Calculated properties

LDA gives Mg2ZnO3 [I4/mmm] (uniaxial [100] strain of +1.6%) (remark: without LO-TO splitting) a highest zone-center phonon of 574 cm⁻¹. r²SCAN+rVV10 gives bcc elemental iron [Im-3m] a magnetic moment of 2.6 μB per atom. In the lab, it shows a saturation moment per atom of 2.21 μB (total moment, spin plus orbital).